thermal atomic layer deposition of Ni2Al3 on the Al-terminated Ni2Al3(10-11) surface from Ni(CH2CHCH2)Cp, followed by Al(CH3)2Cl and then H2, doses: 10 Pa for 2 s then 100 Pa for 10 s then 100 Pa for 10 s, with 5 s purges
functional: a mean-field microkinetic model on optB88-vdW//rev-vdW-DF2 (worse than guessing on published processes)
remark: this model missed its lab check; growth from the precursor alone may be false; the model has no sink for the precursor's carbon, so any that stays limits growth; no growth of Ni2Al3, with solid C favoured; that may be false, as this functional puts deposition too far uphill; not yet steady
net growth per cycle (GPC) of Al at 300 °C: 0.089 atoms/nm²
net growth per cycle (GPC) of Ni at 300 °C: 0.00 atoms/nm²

thermal ALD of RuAl on Al-terminated RuAl(100) from Ru(tmm)(CO)3, then Al(N(CH3)2)3, then H2, doses: 10 Pa for 2 s then 100 Pa for 10 s then 100 Pa for 10 s, with 5 s purges, tmm: trimethylenemethane
functional: a mean-field microkinetic model on RPBE//rev-vdW-DF2 (worse than guessing on published processes)
remark: this model missed its lab check; growth from the precursor alone may be false; the model has no sink for the precursor's carbon, so any that stays limits growth; the cycles deposit an excess of the co-reactant's metal, with solid C favoured; the co-reactant alone keeps depositing its own metal; not yet steady
net growth per cycle (GPC) of Al at 400 °C: 10 atoms/nm²
net growth per cycle (GPC) of Ru at 400 °C: 0.0061 atoms/nm²

Ni(iPr-amd)2/purge/Al(CH3)3/purge thermal ALD process for NiAl on NiAl(100) (Al termination), doses: 10 Pa for 2 s then 100 Pa for 10 s, with 5 s purges, iPr-amd: N,N'-diisopropylacetamidinate
functional: a mean-field microkinetic model on r²SCAN+rVV10//rev-vdW-DF2 (worse than guessing on published processes)
remark: this model missed its lab check; the model has no sink for the precursor's carbon, so any that stays limits growth; no growth of NiAl, with solid C favoured; that may be false, as this functional puts deposition too far uphill; not yet steady
net growth per cycle (GPC) of Al at 200 °C: 0.012 atoms/nm²
net growth per cycle (GPC) of Ni at 200 °C: 0.00 atoms/nm²